According to LAK on r2SCAN geometries, an In atom (neighbours O at 2.05, 2.15 and 2.18 Å; nearest metal Zn at 2.98 Å; 2.11 Å from the defect) with the most spin in its sphere at an O vacancy holding one H (charge 0; as H on metal; the missing O was bonded to 2 In and 1 Zn; nearest metals In at 2.1 Å, Zn at 2.5 Å, In at 2.5 Å, Zn at 2.6 Å and Zn at 3.7 Å) in amorphous InGaZnO$_{4}$ with a low mass density of 4.75 g cm⁻³ (remark: a learned potential made the glass; this form is never the stable one in HSE06) has a N$_{s}$↑ − N$_{s}$↓ in the atom's PAW sphere of 0.239 electrons, a p component of the local spin magnetization in the PAW sphere of 0.097 electrons and a d-projected spin population within the atomic PAW sphere of -0.011 electrons. According to LAK on r2SCAN geometries, a Zn atom (neighbours O at 1.85, 1.93, 1.95 and 2.00 Å; nearest metal Zn at 2.82 Å; 5.89 Å from the defect) at an O vacancy holding one H (charge 0; as H on metal; the missing O was bonded to 1 Ga and 3 Zn; nearest metals Zn at 1.5 Å, Ga at 2.0 Å, Zn at 2.5 Å, Ga at 3.1 Å and Zn at 3.1 Å) in amorphous In-Ga-Zn-O (In:Ga:Zn = 1:3:6) (remark: a learned potential made the glass; this form is never the stable one in HSE06) has a N$_{s}$↑ − N$_{s}$↓ in the atom's PAW sphere of 0.002 electrons, a p component of the local spin magnetization in the PAW sphere of 0.003 electrons and a d-projected spin population within the atomic PAW sphere of 0.002 electrons. According to HSE06 on r2SCAN geometries, a Ga atom (neighbours O at 1.87, 1.87 and 1.99 Å; nearest metal Ga at 2.82 Å; 1.98 Å from the defect) with the most spin in its sphere at an O vacancy holding one H (charge 0; as H on metal; the missing O was bonded to 2 In and 2 Ga; nearest metals Ga at 2.0 Å, Ga at 2.0 Å, In at 2.5 Å, In at 2.5 Å and In at 3.5 Å) in amorphous In-Ga-Zn-O (In:Ga:Zn = 2:3:1) (remark: a learned potential made the glass; this form is never the stable one in HSE06) has a N$_{s}$↑ − N$_{s}$↓ in the atom's PAW sphere of 0.164 electrons, a p component of the local spin magnetization in the PAW sphere of 0.127 electrons and a d-projected spin population within the atomic PAW sphere of 0.003 electrons. At the LAK on r2SCAN geometries level, a Zn atom (neighbours O at 1.96, 2.01, 2.11, 2.15 and 2.30 Å; nearest metal Ga at 2.86 Å; 4.2 Å from the defect) at an O vacancy holding one H (charge 0; as H on metal; the missing O was bonded to 2 Ga and 1 Zn; nearest metals Ga at 1.8 Å, Ga at 1.9 Å, Zn at 3.3 Å, Ga at 3.3 Å and Ga at 3.3 Å) in non-crystalline Ga-Zn oxide of metal composition Ga:Zn = 2:1 (remark: a learned potential made the glass; the structure isn't a minimum in HSE06; it may ionize in a larger cell; this form is never the stable one in HSE06) shows a N$_{s}$↑ − N$_{s}$↓ in the atom's PAW sphere of 0.003 electrons, a p component of the local spin magnetization in the PAW sphere of 0.001 electrons and a d-projected spin population within the atomic PAW sphere of 0.000 electrons. At the LAK on r2SCAN geometries level, an O atom (neighbours Ga at 1.86 Å (which has 4 O), Ga at 1.86 Å (3 O), Zn at 2.01 Å (4 O); 2.89 Å from the defect) at an O vacancy holding one H (charge 0; as H on metal; the missing O was bonded to 2 Ga and 1 Zn; nearest metals Ga at 1.8 Å, Ga at 1.8 Å, Ga at 3.5 Å, Zn at 3.6 Å and Zn at 3.6 Å) in non-crystalline Ga-Zn oxide of metal composition Ga:Zn = 1:1 (remark: a learned potential made the glass; this form is never the stable one in HSE06) shows a N$_{s}$↑ − N$_{s}$↓ in the atom's PAW sphere of 0.009 electrons and a p component of the local spin magnetization in the PAW sphere of 0.069 electrons.